| Crystal | System | Method | Remark | ε(+1/0) − E_VBM (monolayer WSe2) [eV] |
|---|---|---|---|---|
| Se vacancy with added F near the interface of amorphous HfO2 on monolayer WSe2 | distance to interface 1 = 1.6 Å, in 1L-WSe2 | HSE06+D3(BJ) | one site in one model; a metastable level; this method missed its lab check | 0.80 |